Calculated properties

formula & symmetry & system & theory & result \\
\hline
CoSi (cobalt monosilicide) & Pnma & (001) in-plane biaxial strain of +2.4% & PBEsol & volume 11.6 Å³/atom \\
Ag$_2$HgSiS$_4$ & I$\bar{4}$2m & - & r2SCAN & volume 22.4 Å³/atom \\
PdTe (palladium monotelluride) & Cmcm & - & PBEsol+DMFT & largest lasting moment of a d shell in the paramagnet 0.018 μB; largest instantaneous moment of a d shell 0.758 μB; mass enhancement of the quasiparticles 1.032 \\
intermetallic Ni$_7$Hg & Fm$\bar{3}$m & - & OFR2 & net moment 0.44 μB/atom \\